r²SCAN-D4/SMD//B3LYP-D4 gives HF together with H₃O⁺ cleaving the Si–H bond of SiH₂(SiH₃)–H in water, a silicon cluster model (reactants plus 3 explicit H2O, preformed etchant complex conc. 1 M, direct non-adduct route) (remark: this method missed its lab check) a Δ‡G at 25 °C (greatest increase from the reactants or any preceding local minimum) of 88.2 kJ mol⁻¹ and a log10 k (Eyring, per bond, k in s⁻¹, 25 °C, 1 M preassociated etchant) of -2.7.

PBE0-D3(BJ)/SMD//B3LYP-D4 gives Ge–Si bond oxidation in Ge(OH)F₂-SiH₃ (SiGe cluster model) by aqueous H₂O₂ (explicit solvation by 3 extra waters, 1 molar etchant, oxidation in more than one elementary step) (remark: this method missed its lab check; ωB97M-V's barriers for Ge and SiGe are far above those from measured etch rates) a Δ‡G at 25 °C (greatest increase from the reactants or any preceding local minimum) of 67.5 kJ mol⁻¹ and a log10 of the per-bond transition state theory rate in s⁻¹ at 25 °C in 1 M etchant of 1.0.

r²SCAN-D4/SMD//B3LYP-D4 gives the bond-cleaving attack of HF, accompanied by H₃PO₄, on the Si–N bond of the Si3N4 cluster model Si(NH₂)₃-NH₂ in water (with 3 extra water molecules treated explicitly, 1 mol L⁻¹ preassembled etchant, via an associative pathway) (remark: this method missed its lab check; another of the molecules may react from a side branch more easily; ωB97M-V's Si-N barriers are far below those from measured etch rates) a Gibbs energy of activation at 25 °C taken as the largest increase from the reactants or any preceding minimum on or off the reaction path of 38.8 kJ mol⁻¹ and a log10 k (Eyring, per bond, k in s⁻¹, 25 °C, 1 M preassociated etchant) of 6.0.

PBE0-D3(BJ)/SMD//B3LYP-D4 gives the cleavage of the In–O bond by HF in water for the In(OH)₂(H₂O)-OIn(OH)₂(H₂O) cluster model of In₂O₃ (explicit solvation by 3 further H2O, 1 mol dm⁻³ etchant, mechanism in which the metal first coordinates the new ligand) (remark: this method missed its lab check; the metal has fewer neighbors than in many solids, so may react far more easily than its film; the metal may hold too few waters; ωB97M-V's barriers on metals are below measured ones; forms with a further bridge, which can be much lower, were left out) a Δ‡G at 25 °C (greatest increase from the reactants or any preceding local minimum) of 38.4 kJ mol⁻¹ and a log10 of the per-bond transition state theory rate in s⁻¹ at 25 °C in 1 M etchant of 6.1.

ωB97M-V/SMD//B3LYP-D4 predicts that the aqueous cleavage of the Ge-Si bond of GeH2-Si on an edge of a ten-atom cage cut from silicon and capped with H, as on a (100) face, with Si elsewhere (a cluster model of SiGe) by water (3 further explicit waters, in pure water, an alternative to the lowest path found, direct path with no adduct) (remark: this method missed its lab check; ωB97M-V's barriers for Ge and SiGe are far above those from measured etch rates) has a Δ‡G at 25 °C (greatest increase from the reactants or any preceding local minimum) of 176.2 kJ mol⁻¹.

r²SCAN-D4/SMD//B3LYP-D4 predicts that the aqueous cleavage of the Si-N bond of SiF3-N(CH3)2 (a cluster model of SiCN) by F⁻ (3 further explicit waters, etchant at 1 mol/L, associative path) (remark: this method missed its lab check; rough, as its top isn't a saddle; ωB97M-V's Si-N barriers are far below those from measured etch rates) has a Δ‡G at 25 °C (greatest increase from the reactants or any preceding local minimum) of 36.1 kJ mol⁻¹ and a log10 of the per-bond transition state theory rate in s⁻¹ at 25 °C in 1 M etchant of 6.5.

ωB97M-V/SMD//B3LYP-D4 gives the Si(GeH₃)₃-H cluster modelling SiGe, with its Si-H bond oxidized by H₂O₂ + HCl in aqueous solution (1 mol dm⁻³ preassociated etchant, 3 further water molecules treated explicitly, oxidation in one elementary step) (remark: this method missed its lab check; probably too high, as this functional overestimates saddles with a long O-O bond) a Δ‡G at 25 °C (greatest increase from the reactants or any preceding local minimum) of 138.5 kJ mol⁻¹ and a log10 k (Eyring, per bond, k in s⁻¹, 25 °C, 1 M preassociated etchant) of -11.5.

PBE0-D3(BJ)/SMD//B3LYP-D4 predicts that the cleavage by aqueous H₃PO₄ of the Si–O bond in the PSG cluster model SiF₃-OPO(OH)₂ (3 additional explicit H₂O, etchant at 1 mol L⁻¹, associative reaction path) (remark: this method missed its lab check) has a Gibbs energy of activation at 25 °C taken as the largest increase from the reactants or any preceding minimum on or off the reaction path of 36.0 kJ mol⁻¹ and a log10 of the per-bond transition state theory rate in s⁻¹ at 25 °C in 1 M etchant of 6.5.

r²SCAN-D4/SMD//B3LYP-D4 gives the cleavage of the Sc–O bond by HF in water for the Sc(OH)F(H₂O)-OSc(OH)₂(H₂O) cluster model of Sc₂O₃ (explicit solvation by 3 further H2O, 1 mol dm⁻³ etchant, mechanism in which the metal first coordinates the new ligand) (remark: this method missed its lab check; the metal has fewer neighbors than in many solids, so may react far more easily than its film; the metal may hold too few waters; ωB97M-V's barriers on metals are below measured ones; forms with a further bridge, which can be much lower, were left out) a Δ‡G at 25 °C (greatest increase from the reactants or any preceding local minimum) of 41.5 kJ mol⁻¹ and a log10 of the per-bond transition state theory rate in s⁻¹ at 25 °C in 1 M etchant of 5.5.

DLPNO-CCSD(T)/CBS//B3LYP-D4 plus ωB97M-V/SMD solvation predicts that HF-induced cleavage of the Si-C bond of SiF₃-CH₂OH in water (cluster model of an as-deposited or plasma-treated low-k film) (microsolvated by 3 extra waters, 1 mol/L etchant, associative route, not the most favorable path found) (remark: this method missed its lab check) has a Δ‡G at 25 °C (greatest increase from the reactants or any preceding local minimum) of 140.2 kJ mol⁻¹.

PBE0-D3(BJ)/SMD//B3LYP-D4 predicts that H₂O₂ cleavage of the Ga-N bond in Ga(NH₂)₂(NH₃)-NHGa(NH₂)₂(NH₃), a cluster model of GaN, in aqueous solution, with the O-O bond of H₂O₂ left intact (3 additional explicit water molecules, 1 M etchant, alternative to the lowest pathway found, incoming group binds to the metal first) (remark: this method missed its lab check; the metal has fewer neighbors than in many solids, so may react far more easily than its film; the metal may hold too few waters; ωB97M-V's barriers on metals are below measured ones; forms with a further bridge, which can be much lower, were left out) has a Δ‡G at 25 °C (greatest increase from the reactants or any preceding local minimum) of 42.0 kJ mol⁻¹.

ωB97M-V/C-PCM//B3LYP-D4 predicts that Si-O bond breaking by acid hydrolysis (H₃O⁺, aqueous) in the Si(CH₃)(OH)₂-OSiH₃ cluster model of a low-dielectric-constant organosilicate (4 additional explicit H₂O, etchant at 1 mol L⁻¹, associative reaction path) (remark: this method missed its lab check; probably too high, as the hydronium must stay beside the bond) has a Δ‡G at 25 °C (greatest increase from the reactants or any preceding local minimum) of 83.1 kJ mol⁻¹ and a log10 of the per-bond transition state theory rate in s⁻¹ at 25 °C in 1 M etchant of -1.8.

ωB97M-V/SMD//B3LYP-D4 gives H₂O₂/NH₃-mediated oxidation of the Ge-Ge bond of Ge(GeH₃)₂(OH)-GeH₃ (cluster model for Ge) in water (cluster + 3 explicit waters, 1 mol dm⁻³ etchant as a preassociated complex, competing non-lowest path, single-step oxidation) (remark: this method missed its lab check; ωB97M-V's barriers for Ge and SiGe are far above those from measured etch rates) a Δ‡G at 25 °C (greatest increase from the reactants or any preceding local minimum) of 111.3 kJ mol⁻¹.

LC-ωPBE-D3(BJ)/SMD//B3LYP-D4 predicts that the cleavage of the Sn–O bond by HCl in water for the Sn(OH)F₂-OSn(OH)₃ cluster model of SnO₂ (route starting with metal binding of the new group, in 1 M pre-associated etchant with 3 extra explicit solvent waters) (remark: this method missed its lab check; the metal has fewer neighbors than in many solids, so may react far more easily than its film; the metal may hold too few waters; ωB97M-V's barriers on metals are below measured ones; forms with a further bridge, which can be much lower, were left out) has a Δ‡G at 25 °C (greatest increase from the reactants or any preceding local minimum) of 60.4 kJ mol⁻¹ and a log10 k (Eyring, per bond, k in s⁻¹, 25 °C, 1 M preassociated etchant) of 2.2.

ωB97M-V/C-PCM//B3LYP-D4 predicts that the aqueous cleavage of the Sn-N bond of Sn(OH)3-NHSn(OH)3 (a cluster model of the oxidised surface of a nitride of Sn) by H3PO4 (3 further explicit waters, etchant at 1 mol/L, a path on which the metal first binds the new group) (remark: this method missed its lab check; rough, as its top isn't a saddle; the metal has fewer neighbors than in many solids, so may react far more easily than its film; the metal may hold too few waters; ωB97M-V's barriers on metals are below measured ones; forms with a further bridge, which can be much lower, were left out) has a Δ‡G at 25 °C (greatest increase from the reactants or any preceding local minimum) of 69.2 kJ mol⁻¹ and a log10 of the per-bond transition state theory rate in s⁻¹ at 25 °C in 1 M etchant of 0.7.

ωB97M-V/SMD//B3LYP-D4 gives the cleavage of the Si–Si bond in the Si cluster model SiF₃-SiH₂OH by aqueous F⁻ (microsolvated by 3 extra waters, 1 mol/L etchant, associative route, not the most favorable path found) (remark: this method missed its lab check) a Δ‡G at 25 °C (greatest increase from the reactants or any preceding local minimum) of 83.7 kJ mol⁻¹.

LC-ωPBE-D3(BJ)/SMD//B3LYP-D4 gives Si-Ge bond breaking by F⁻(aq) in SiGe modeled as a Si(GeH₃)(OH)₂-GeH₃ cluster (4 additional explicit H₂O, etchant at 1 mol L⁻¹, associative reaction path) (remark: this method missed its lab check; ωB97M-V's barriers for Ge and SiGe are far above those from measured etch rates) a Δ‡G at 25 °C (greatest increase from the reactants or any preceding local minimum) of 47.9 kJ mol⁻¹ and a log10 of the per-bond transition state theory rate in s⁻¹ at 25 °C in 1 M etchant of 4.4.

LC-ωPBE-D3(BJ)/SMD//B3LYP-D4 predicts that aqueous H₂O₂ with F⁻ oxidizing the Ge-Ge bond of the germanium model cluster GeH(OH)₂-GeH₃ (3 more explicit waters, c(etchant) = 1 mol/L, etchant preassembled, oxidation in multiple steps) (remark: this method missed its lab check; ωB97M-V's barriers for Ge and SiGe are far above those from measured etch rates) has a Δ‡G at 25 °C (greatest increase from the reactants or any preceding local minimum) of 153.8 kJ mol⁻¹ and a log10 k (Eyring, per bond, k in s⁻¹, 25 °C, 1 M preassociated etchant) of -14.1.

PBE0-D3(BJ)/SMD//B3LYP-D4 predicts that H₃O⁺-assisted cleavage of the Si–Ge bond by HF in water for the SiH(GeH₃)₂-GeH₃ cluster model of SiGe (reactants plus 3 explicit H2O, preformed etchant complex conc. 1 M, direct non-adduct route) (remark: this method missed its lab check; a lower path may exist; ωB97M-V's barriers for Ge and SiGe are far above those from measured etch rates) has a Δ‡G at 25 °C (greatest increase from the reactants or any preceding local minimum) of 143.7 kJ mol⁻¹ and a log10 k (Eyring, per bond, k in s⁻¹, 25 °C, 1 M preassociated etchant) of -12.4.

PBE0-D3(BJ)/SMD//B3LYP-D4 predicts that the cleavage of the Si–Cl bond in Si(SiH₃)₃–Cl (a cluster model of halogen-etched silicon) by HF in aqueous solution (3 additional explicit H₂O, etchant at 1 mol L⁻¹, associative reaction path) (remark: this method missed its lab check; a lower path may exist) has a Δ‡G at 25 °C (greatest increase from the reactants or any preceding local minimum) of 32.6 kJ mol⁻¹ and a log10 of the per-bond transition state theory rate in s⁻¹ at 25 °C in 1 M etchant of 7.1.

ωB97M-V/SMD//B3LYP-D4 gives H₃O⁺-assisted cleavage of the Al–O bond by HF in water for the AlCl₂(H₂O)-OAl(OH)₂(H₂O) cluster model of Al₂O₃ (route starting with metal binding of the new group, in 1 M pre-associated etchant with 3 extra explicit solvent waters) (remark: this method missed its lab check; the metal has fewer neighbors than in many solids, so may react far more easily than its film; the metal may hold too few waters; ωB97M-V's barriers on metals are below measured ones; forms with a further bridge, which can be much lower, were left out) a Δ‡G at 25 °C (greatest increase from the reactants or any preceding local minimum) of 45.7 kJ mol⁻¹ and a log10 k (Eyring, per bond, k in s⁻¹, 25 °C, 1 M preassociated etchant) of 4.8.

DLPNO-CCSD(T)/CBS//B3LYP-D4 plus ωB97M-V/SMD solvation gives the aqueous cleavage of the Al-P bond of AlCl2(H2O)-PH2 (a cluster model of AlP) by acid hydrolysis with H3O⁺ (3 further explicit waters, etchant at 1 mol/L, hydrolysis) (remark: this method missed its lab check; the metal has fewer neighbors than in many solids, so may react far more easily than its film; the metal may hold too few waters; ωB97M-V's barriers on metals are below measured ones) a Δ‡G at 25 °C (greatest increase from the reactants or any preceding local minimum) of 46.8 kJ mol⁻¹ and a log10 of the per-bond transition state theory rate in s⁻¹ at 25 °C in 1 M etchant of 4.6.

ωB97M-V/C-PCM//B3LYP-D4 predicts that the aqueous hydrolysis of the germanium model compound GeH₂(GeH₃)-GeH₃ at the Ge-Ge bond (with 1 more explicit water, in pure H2O, direct path bypassing any adduct) (remark: this method missed its lab check; a lower path may exist; ωB97M-V's barriers for Ge and SiGe are far above those from measured etch rates) has a Δ‡G at 25 °C (greatest increase from the reactants or any preceding local minimum) of 192.0 kJ mol⁻¹ and a base-10 logarithm of the per-bond Eyring rate (s⁻¹) in neat water at 25 °C of -20.8.

ωB97M-V/SMD//B3LYP-D4 gives the wet-chemical oxidation of the silicon–germanium bond in Si(GeH₃)(OH)F–GeH₃ (SiGe cluster model) by aqueous peracetic acid (explicit solvation by 3 extra waters, 1 molar etchant, oxidation in more than one elementary step) (remark: this method missed its lab check; ωB97M-V's barriers for Ge and SiGe are far above those from measured etch rates) a Δ‡G at 25 °C (greatest increase from the reactants or any preceding local minimum) of 65.6 kJ mol⁻¹, a log10 of the per-bond transition state theory rate in s⁻¹ at 25 °C in 1 M etchant of 1.3 and a log_10 of the second-order transition-state theory rate constant per bond in M⁻¹ s⁻¹ (25 °C, dilute limit) of 1.3.

ωB97M-V/C-PCM//B3LYP-D4 predicts that the aqueous-phase Ge–Ge cleavage reaction of GeH₂(GeH₃)-GeH₃ (a cluster model for Ge) with HF (reactants plus 6 explicit H2O, etchant conc. 1 M, direct non-adduct route) (remark: this method missed its lab check; ωB97M-V's barriers for Ge and SiGe are far above those from measured etch rates) has a Δ‡G at 25 °C (greatest increase from the reactants or any preceding local minimum) of 166.7 kJ mol⁻¹ and a log10 of the per-bond transition state theory rate in s⁻¹ at 25 °C in 1 M etchant of -16.4.

LC-ωPBE-D3(BJ)/SMD//B3LYP-D4 predicts that the aqueous oxidation of the Si-H bond of SiH(CH3)2-H (a cluster model of hydrogen-rich SiC or SiCO) by HO2⁻ (pathway other than the lowest located, oxidation via two or more elementary steps, 3 additional waters treated explicitly, 1 molar etchant) (remark: this method missed its lab check) has a Δ‡G at 25 °C (greatest increase from the reactants or any preceding local minimum) of 112.1 kJ mol⁻¹.

LC-ωPBE-D3(BJ)/SMD//B3LYP-D4 predicts that Si-C bond breaking by acid hydrolysis (H₃O⁺, aqueous) in the Si(CH₃)(OH)₂-CH₃ cluster model of a low-dielectric-constant organosilicate (dissociative mechanism, 3 additional explicit waters, etchant concentration 1 mol/L) (remark: this method missed its lab check; probably too high, as the hydronium must stay beside the bond) has a Δ‡G at 25 °C (greatest increase from the reactants or any preceding local minimum) of 165.0 kJ mol⁻¹ and a log10 of the per-bond transition state theory rate in s⁻¹ at 25 °C in 1 M etchant of -16.1.

DLPNO-CCSD(T)/CBS//B3LYP-D4 plus ωB97M-V/SMD solvation gives Si–Si bond rupture on H₂O attack in aqueous medium (silicon represented by the cluster SiF₃–SiH₂OH) (extra explicit H2O: 3, medium: pure water, mechanism: associative) (remark: this method missed its lab check) a Δ‡G at 25 °C (greatest increase from the reactants or any preceding local minimum) of 99.4 kJ mol⁻¹ and a base-10 logarithm of the per-bond Eyring rate (s⁻¹) in neat water at 25 °C of -4.6.

DLPNO-CCSD(T)/CBS//B3LYP-D4 plus ωB97M-V/SMD solvation predicts that F⁻ attack on the Si-Si bond of SiH₃-SiH₃ in aqueous solution (silicon cluster model) (1 additional explicit water molecule(s), etchant 1 mol/L, associative pathway) (remark: this method missed its lab check; rough, as its top isn't a saddle; with so few waters the barrier may be far off) has a Δ‡G at 25 °C (greatest increase from the reactants or any preceding local minimum) of 49.7 kJ mol⁻¹ and a log10 of the per-bond transition state theory rate in s⁻¹ at 25 °C in 1 M etchant of 4.1.

LC-ωPBE-D3(BJ)/SMD//B3LYP-D4 gives the aqueous oxidation of the In-Sb bond of InCl2(H2O)-SbH2 (a cluster model of InSb) by H2O2 (3 further explicit waters, etchant at 1 mol/L, a second alternative to the lowest path found, multistep oxidation) (remark: this method missed its lab check; rough, as a constrained structure stands in for a saddle; a closed shell was kept, though an open one is lower; the metal has fewer neighbors than in many solids, so may react far more easily than its film; the metal may hold too few waters; ωB97M-V's barriers on metals are below measured ones) a Δ‡G at 25 °C (greatest increase from the reactants or any preceding local minimum) of 153.9 kJ mol⁻¹.

r²SCAN-D4/SMD//B3LYP-D4 predicts that the aqueous cleavage of the Si-O bond of SiH(SiH3)2-OH (a cluster model of silicon) by water (helped by H3PO4) (3 additional explicit H₂O, etchant at 1 mol L⁻¹, associative reaction path) (remark: this method missed its lab check) has a Δ‡G at 25 °C (greatest increase from the reactants or any preceding local minimum) of 63.6 kJ mol⁻¹ and a log10 of the per-bond transition state theory rate in s⁻¹ at 25 °C in 1 M etchant of 1.7.

ωB97M-V/C-PCM//B3LYP-D4 predicts that aqueous acid attack by H₃O⁺ on cluster-modeled SiGe (Ge(SiH₃)₂(OH)-SiH₃) with hydrolytic Ge-Si bond rupture (3 explicit H2O added, c(etchant) = 1 mol/L, alternative path other than the lowest found, dissociative) (remark: this method missed its lab check; rough, as a constrained structure stands in for a saddle; probably too high, as the hydronium must stay beside the bond; ωB97M-V's barriers for Ge and SiGe are far above those from measured etch rates) has a Δ‡G at 25 °C (greatest increase from the reactants or any preceding local minimum) of 195.5 kJ mol⁻¹.